With PBEsol+DMFT at 600 K with a fixed double counting, paramagnetic, we obtain for full-Heusler Fe₂VSi a paramagnet's gap by DMFT of 0.0 eV, a mass enhancement by DMFT of 1.86, an electronic heat capacity coefficient γ by DMFT, per formula unit of 24.0 mJ/(mol K²), a largest instantaneous local moment along one axis by DMFT of 1.76 μB and a lasting local moment by DMFT of 0.59 μB.
With PBEsol+DMFT at 600 K with a fixed double counting, paramagnetic, we obtain for TaNiTe2 (Pmna) a paramagnet's gap by DMFT of 0.0 eV, a mass enhancement by DMFT of 1.10, an electronic heat capacity coefficient γ by DMFT, per formula unit of 4.7 mJ/(mol K²), a largest instantaneous local moment along one axis by DMFT of 0.98 μB and a paramagnet's largest lasting local moment along one axis by DMFT of 0.00 μB.